Within r2SCAN meta-GGA, SnTiZn (space group Amm2, orthorhombic) is found to have a plasma frequency of 3.16 eV, a rms Fermi velocity of 3.83 ×10⁵ m/s, a resistivity times mean free path of 19.9 ×10⁻¹⁶ Ω m², a lowest plasma frequency of 2.56 eV, a highest plasma frequency of 3.54 eV and a resistivity times mean free path along best axis of 16.9 ×10⁻¹⁶ Ω m². Within r2SCAN meta-GGA, In3IrNa3O8 (space group R-3m, rhombohedral) is found to have a field gradient Vzz (Na) of -0.57 ×10²¹ V/m², a field gradient's asymmetry (Na) of 0.31, a quadrupole coupling size (Na) of 1.43 MHz, a highest NQR line (Na) of 0.728 MHz, a field gradient Vzz (In) of 9.24 ×10²¹ V/m² and a field gradient's asymmetry (In) of 0.18. Within r2SCAN meta-GGA, TiTa2Mo (space group Immm) is found to have a shear modulus of 73.3 GPa, a Young's modulus of 194 GPa, a Poisson ratio of 0.33, a density of 12.3 g/cm³, a hydrostatic bulk modulus of 186 GPa and a universal anisotropy index of 0.18. Within r2SCAN meta-GGA, Na2LiInP2 (space group Ibam) is found to have an energy above hull of 28 meV/atom, a cohesive energy of 2.74 eV/atom and a density of 3.00 g/cm³.